Computed values

compound & symmetry & case & functional & lowest optical phonon at the zone centre (negative if imaginary) [cm⁻¹] \\
\hline
CaOsO2Te & P4/mmm & - & SevenNet-0 (machine-learned potential) & -201.7 \\
monoclinic LaTaO$_{4}$ & P2/c & +1% [001] uniaxial strain, lateral dimensions fixed & PET-OMat-S (machine-learned potential) & 94.71 \\
rhombohedral BaSc$_{2}$ZrO$_{6}$ & R32 & - & SevenNet-l3i5 (machine-learned potential) & -231.0 \\
tetragonal KNaMg$_{2}$As$_{2}$ & P4mm & - & PET-OMAD-S (machine-learned potential) & 86.82 \\
tetragonal MoNi & P4/mmm & biaxially strained by +1.6% in the (001) plane & DFT (r2SCAN) & 178.8 \\
beta-BaCu$_{2}$S$_{2}$ & - & - & DFT (PBEsol) & 76.79 \\
tetragonal In$_{2}$GaAlN$_{4}$ & I$\bar{4}$ & biaxially strained by +3% in the (001) plane & DFT (PBEsol) & 147.3 \\
brannerite-type ThTi$_{2}$O$_{6}$ & - & uniaxial strain ε = +2% along [001] & DFT (r2SCAN) & 113.2 \\
CuAu-ordered InGaSb$_{2}$ & - & +2.4% [100] uniaxial strain, lateral dimensions fixed & DFT (PBE) & 47.99 \\
tetragonal Ta$_{3}$W$_{3}$N$_{4}$ & P4mm & - & DFT (PBEsol) & 74.32 \\
tetragonal NaSb & P4/mmm & - & DFT (PBEsol) & 114.1 \\
zinc-blende ZnS & - & shear strain of +2.25% between the [001] and [110] directions & Stillinger-Weber (force field) & 471.5 \\